Simulation summary

With r2SCAN+rVV10, we obtain for a sheet of HfSSe in C2/m (3 layers) an EA of 5.15 eV. With r2SCAN meta-GGA, we obtain for the (001) surface plane of orthorhombic SrHfO3 in Pnma (8.6 Å film) an EA of 1.92 eV. With HSE06@PBE, we obtain for a 2D form of Bi2Te2Se in R-3m (1 layer) an EA of 4.27 eV. Calculations on the (010) surface of MgZn2O3 in Imm2 (19.4 Å film) with DFT (PBEsol) yield an EA of 4.72 eV. Calculations on the (010) surface of TiGeSi in Imm2 (3.5 Å film) with DFT-LDA yield an EA of 4.97 eV. With DFT (PBE), we obtain for the (11-20) surface plane of In3Al2As4Sb in R3m (8.6 Å film) an EA of 3.92 eV. With PBE+D3(BJ), we obtain for a sheet of β-GaSe in P63/mmc (1 layer) an EA of 3.80 eV. In experiments on GaSe (phase not stated), the electron affinity is 3.35 eV. Calculations on the (11-20) surface plane of LiGaSe2 in R3m (8.1 Å film) with r2SCAN+D3(BJ) yield an EA of 4.33 eV. With HSE06@PBE, we obtain for the (010) surface plane of LiBeBO3 in P-1 (7.9 Å film) an EA of 1.23 eV. With HSE06 hybrid DFT, we obtain for the (110) surface plane of 3C-SiC in F-43m (6.2 Å film, hydrogen-capped) an EA of 2.38 eV. Calculations on the (111) surface plane of CaCl2 in Fm-3m (7.6 Å film) with HSE06@PBE yield an EA of 1.87 eV. Calculations on the (11-20) surface of alpha-NaFeO2 in R-3m (9.2 Å film) with r2SCAN meta-GGA (remark: not the ground state) yield an EA of 2.98 eV. With PBE+D3(BJ), we obtain for a 2D form of Ga2SeS in P3m1 (3 layers) (remark: doubtful) an EA of 4.53 eV. With rSCAN, we obtain for a 2D form of 3R-WS2 (3 layers) (remark: doubtful) an EA of 4.00 eV. Calculations on the (11-20) surface plane of Föppl-structure LiO (6.3 Å film) with DFT (PBE) yield an EA of 2.09 eV. Calculations on the (10-10) surface plane of wurtzite CdO (12.4 Å film) with DFT-LDA yield an EA of 5.71 eV. With PBE+D3(BJ), we obtain for the (11-20) surface plane of In3Al2AsSb4 in R3m (4.4 Å film) an EA of 3.63 eV. With PBE+D3(BJ), we obtain for the (010) surface plane of In2GaSb2As in Cm (9.0 Å film) an EA of 3.72 eV. Calculations on the (111) surface plane of vacancy-ordered double perovskite Rb2TeCl6 (6.1 Å film) with r2SCAN meta-GGA yield an EA of 3.38 eV. With DFT (PBEsol), we obtain for the (100) surface of InGaN2 in Pmn21 (10.2 Å film) an EA of 4.78 eV. Calculations on the (11-20) surface plane of GeSi4C in P3m1 (3.6 Å film) with r2SCAN meta-GGA yield an EA of 4.40 eV. With rev-vdW-DF2, we obtain for a 2D form of SnSO4 in Pnma (1 layer) an EA of 3.98 eV. Calculations on the (11-20) surface plane of LiBC in P63/mmc (5.5 Å film) with DFT (PBE) yield an EA of 3.37 eV. Calculations on the (110) surface plane of orthorhombic tridymite (SiO2) in C2221 (4.4 Å film) with HSE06@PBE yield an EA of 2.36 eV. As measured, SiO2 (amorphous) has an electron affinity of 0.9 eV (300 K, approximate). Calculations on a sheet of InAlSeTe with HSE06 hybrid DFT (remark: doubtful) yield an EA of 3.87 eV. Calculations on the (11-20) surface plane of GaAlAs2 in R3m (8.0 Å film) with BLYP yield an EA of 3.55 eV. With revPBE, we obtain for the (110) surface plane of zincblende SiGe in F-43m (7.9 Å film, hydrogen-capped) an EA of 3.23 eV. Calculations on the (11-20) surface plane of NaSnN in P63mc (8.3 Å film) with DFT (PBEsol) yield an EA of 2.85 eV. Calculations on the (11-20) surface of YScInN3 in P3m1 (8.3 Å film) with DFT (PBEsol) yield an EA of 2.81 eV. With r2SCAN meta-GGA, we obtain for the (001) surface plane of CaI2 in Pnnm (9.1 Å film) an EA of 2.15 eV. Calculations on a 2D form of rhombohedral BiI3 (2 layers) with PBE+D3(BJ) yield an EA of 3.93 eV. With DFT-LDA, we obtain for a sheet of Bi2S3 an EA of 4.72 eV.